Simulation summary

Q: What does HSE06 (partly with r2SCAN force constants) + T-matrix and Boltzmann transport give for interstitial Ni (Ni_i) in indium monophosphide (defect charge +1, spin moment 1 μB, 1×10²⁰ defects per cm³, phonon-electron scattering not included) (remark: the same calculation in r2SCAN missed its lab check on dopants that give free carriers; the defect's scattering is probably a little low; leaves out scattering by the defect's spin or reorientation; from a small supercell, whose images affect the defect strongly)?
A: The average inverse relaxation time for phonon-defect scattering at 0.5 THz is 0.033 ns⁻¹, the average inverse relaxation time for phonon-defect scattering at 1 THz is 1.2 ns⁻¹, the average inverse relaxation time for phonon-defect scattering at 1.5 THz is 51 ns⁻¹, the average inverse relaxation time for phonon-defect scattering at 2 THz is 51 ns⁻¹ and the average inverse relaxation time for phonon-defect scattering at 3 THz is 48 ns⁻¹.